With MVS, we obtain for a two-dimensional crystal of cobalt chloride (CoCl3) (space group R-3) (2 layers) an ionization potential of 7.27 eV.

Calculations on a substitutional iron impurity at the copper site (Fe_Cu) in a sheet of copper chromium sulfide (Cu2CrS4) (1 in 8) with DFT-PBEsol yield an ionization potential of 5.26 eV.

With DFT-r2SCAN, we obtain for a two-dimensional crystal of MoSTe an ionization potential of 5.34 eV.

With SCAN+rVV10, we obtain for the (110) surface plane of potassium oxide (KO) (space group Cmce) (7.2 Å film) an ionization potential of 2.40 eV.